Calculated properties

Task: estimate the r2SCAN result for Sc6Ge2Te3Se (space group C2/m, no. 12).
Answer: 3d-projected electron count per Sc site in the occupied bands 1.8, DOS-weighted average of E − E_F over occupied Sc 3d states -2.69 eV, 4s-projected electron count per Ge site in the occupied bands 1.4, DOS-weighted average of E − E_F over occupied Ge 4s states -8.67 eV, 4p-projected electron count per Ge site in the occupied bands 3.5 and DOS-weighted average of E − E_F over occupied Ge 4p states -2.18 eV

Task: estimate the r2SCAN result for orthorhombic yttrium pentaphosphate.
Answer: bulk/shear modulus ratio 2.00, longitudinal sound velocity v_L 6.23 km/s, v_t 3.41 km/s, Debye-averaged speed of sound 3.80 km/s, Debye temperature 488 K and κ_min 1.3 W/(m·K)

Q: What does HSE06 give for Np3S5 (space group Pnma, no. 62)?
A: The calculated minimum direct energy gap is 1.15 eV.

Q: What does r2SCAN give for WMoRh2 (space group I4/mmm, no. 139)?
A: The C11 is 428 GPa, the C12 is 281 GPa, the C13 is 202 GPa, the C33 is 509 GPa, the C44 is 197 GPa and the C66 is 257 GPa.

Task: estimate the r2SCAN result for La2Pd2SiAs (space group P-6m2, no. 187).
Answer: zz component of the La electric-field-gradient tensor in its principal axis system -3.69 ×10²¹ V/m², η_Q(La) 0.00, absolute value of the nuclear quadrupole coupling constant of lanthanum 18.4 MHz, maximum lanthanum nuclear quadrupole resonance (NQR) frequency 3.94 MHz, zz component of the Si electric-field-gradient tensor in its principal axis system -1.37 ×10²¹ V/m² and η_Q(Si) 0.00

Q: What does r2SCAN give for La2PuTaN5 (space group Cmc21, no. 36)?
A: The VBM offset between the two spin channels is 0.96 eV and the E_CBM(opposite spin) − E_CBM is 0.30 eV.

Q: What does r2SCAN give for Ca2Ni4Ge3Si (space group P-4m2, no. 115)?
A: The free-carrier plasma energy without interband screening is 5.01 eV, the minimum principal-axis bare plasma energy ħω_p,min is 3.67 eV, the lowest plasmon energy is 16.09 eV, the −Re(ε)/Im(ε) at a wavelength of 633 nm is 0.73, the total solar absorptance of an opaque surface is 35 % and the visible light transmittance of a 10 nm film is 40 %.

Task: estimate the r²SCAN+U+rVV10 result for TlBiCo2Cl8 (space group R-3, no. 148).
Answer: V/N 26.3 Å3/atom